| crystal | symmetry | system | theory | remark | result |
|---|---|---|---|---|---|
| GaAs (gallium arsenide) | F4̄3m | As recoil, bonded to 4 Ga, 144-atom cell at 0 K, kicked along [0.75 0.4 1], 54° from pointing at a bonded neighbour, on a line that passes 1.3 Å from the As atom 3.8 Å ahead, one trajectory after a recoil of 14.3 eV | r2SCAN molecular dynamics | - | E_kin of the PKA at 679.82 fs 0.08 eV |
| a-In-Ga-O (cation ratio In:Ga = 3:1) | - | O atom (bonded to 2 In and 1 Ga at 1.90 to 2.17 Å), defect-free, quenched sample 4 | r2SCAN with semicore states | such values missed their lab check; a learned potential made the glass | C_Q (e²qQ/h) of ¹⁷O 6.30 MHz |